Computed values

| Compound | System | Method | Remark | Y 3d BE shift vs. YF₃(g) (solid from EF, gas from E_vac) [eV] |
|---|---|---|---|---|
| amorphous Al2O3 between Mo(110) electrodes with 6.2 more O per nm² | added Y atom (bonded to 5 O at 2.12 to 2.39 Å and 1 Mo at 3.46 Å; 2.4 Å into the amorphous Al2O3 from the electrode's outer plane) at Y on Al's site (2.4 Å into the amorphous Al2O3 from the electrode's outer plane) in a stack | PBEsol ΔSCF on r²SCAN geometries | atoms' shifts narrowly missed their lab check; one small model of the interface; the stack has a lower, rebuilt form; the oxide's binding energies are probably too high | -9.15 |